- xenon (Xe) (space group P6_3/mmc), 4 GPa: GLLB-SC hole mass (harmonic mean over directions) 0.976 m_e
- TiMnCo4Si2 (space group P4/nmm): GGA-PBEsol density 7.369 g/cm³, mean distance to the nearest neighbour 2.425 Å, lattice constant a 3.984 Å, lattice constant c 11.21 Å, mean distance from the Si site to its first shell of neighbours 2.537 Å